Computed values

Q: What does DFT-PBEsol give for Bi₂SiN₂O₂ (P-3m1)?
A: The volume is 17 Å³/atom.